Calculated properties

Crystal  Case  Method  Remark  Result
H-covered AlN(0001)  reaction InCH3(g) → InCH3* (adsorption of a growth species), H on three top atoms in four, 1.00 nm² cell  HSE06-D3(BJ)//r2SCAN+rVV10  not checked against measurements  E_ads (negative for exothermic adsorption) -2.86 eV
adsorbed C atom on the Ru(10-11) surface  1.5 C atoms per nm², energetically preferred site  rev-vdW-DF2  this method missed its lab check on pure metals  ΔE_ads(C) vs. CH4(g) − 2 H2(g) (< 0 exothermic) 0.49 eV
one Kr atom on free-standing monolayer h-BN with a triangular 16-atom hole (ten B and six N) whose 12 rim atoms are replaced by O  two-sided asymmetry of the relaxed defect, with one side defined as upper  r2SCAN+rVV10  r2SCAN+rVV10 missed its lab check on the few such cases measured  upper-side physisorption binding energy, negative if binding is favourable -0.105 eV
atomic F on the N-terminated ε-TaN(10-11) surface  1.2 F atoms/nm², most stable site  RPBE on rescaled rev-vdW-DF2 geometries  the same calculation in rev-vdW-DF2 missed its lab check on pure metals  energy of HF(g) → adsorbed F + ½ H2(g), negative if exothermic -2.23 eV